Computed values

MACE-MPA-0 (machine-learned potential) predicts that monoclinic In2GaAl2As5 in Cm, monoclinic has a lowest q = 0 optical phonon frequency ν_opt (minus sign if imaginary) of 51.57 cm⁻¹. DFT (PBEsol) gives the (111) surface of GdPd3 in Pm-3m (7.1 Å film) (remark: doubtful) a spin polarization around the Fermi energy of 7.23 %. r2SCAN meta-GGA predicts that a (0 1 0)-oriented surface of monoclinic cadmium metavanadate (CdV2O6) in C2/m, monoclinic (3.6 Å thick film) has a mean nearest-neighbour distance of 1.744 angstrom, a height difference between the highest and lowest nuclei in the film of 2.366 angstrom and a min. internuclear distance of 1.661 angstrom. DFT (PBE) predicts that α-cristobalite SiO2 in P41212 has a lattice parameter along the a axis of 5.083 angstrom, a lattice constant c of 7.098 angstrom, a crystal density of 2.176 g/cm^3, a mean nearest-neighbour distance of 1.626 angstrom and a min. internuclear distance of 1.626 angstrom. Experimentally, SiO2 (P41212) has a = 4.97, c = 6.94 Å (low-cristobalite) and a density of 2.3 g/cm³ (cristobalite, listed as specific gravity). DFT (PBE) gives Cu substituting for Mn in Cs2MnTe2 in C2/c (1 in 6) a net magnetic moment of the simulation cell (spin only) of 4 Bohr magnetons and a maximum local spin moment of 4.103 Bohr magnetons. r2SCAN meta-GGA gives TiTaGe2Si2 in C2 a min. internuclear distance of 2.547 angstrom. DFT (PBEsol) gives rhombohedral WSiC2(11-20) surface in R3m, rhombohedral (6.2 Å thick film) an ionisation energy of 4.79 eV. DFT (PBE) predicts that tetragonal SrAgSeF(1 0 0) surface in P4/nmm, tetragonal (4.2 Å thick film) has an electron affinity (EA) of 3.38 eV. DFT (PBE) gives Ca3Pb in Pm-3m (remark: doubtful) a density of states within about 0.4 eV of the Fermi energy of 0.383 states/eV per atom. DFT-LDA predicts that hexagonal W3MoSe8 in P-6m2, hexagonal has a computed largest energy gap near the Fermi level of 0.865 eV and a computed E_gap (HOMO-LUMO) of 0.865 eV. PW91 predicts that neutral antisite titanium on the tantalum sublattice (Ti_Ta) (site 1 of 2) in orthorhombic Ta3TiC4 in Pmmm, orthorhombic (32-atom simulation cell, with respect to the elemental phases) (remark: doubtful: it includes the strain energy of another functional's geometry) has an E_f of -0.82 eV. PBE+D3(BJ) predicts that trigonal InGa3Te4 in P3m1, trigonal has a lattice parameter along the a axis of 4.140 angstrom and a lattice constant c of 16.75 angstrom. r2SCAN+D3(BJ) predicts that an atomically thin sheet of monoclinic Sb3GaSeS3Te2 in Cm, monoclinic (1-layer) has an electron band mass of 0.37 m_0. r2SCAN meta-GGA predicts that hcp gold(0001) surface (17.1 Å thick film) has a density of states within about 0.2 eV of the Fermi energy of 0.298 states/eV per atom. DFT (PBEsol) predicts that the (110) surface of HfTiSi4 in F222 (6.4 Å film) has a workfunction of 4.09 eV. DFT (PBE) predicts that cubic Ni3RuSi8 in Pm-3m, cubic has an enthalpy of mixing ΔH_mix from the Fm-3m end members NiSi2 and RuSi2 of -58.48 meV per atom.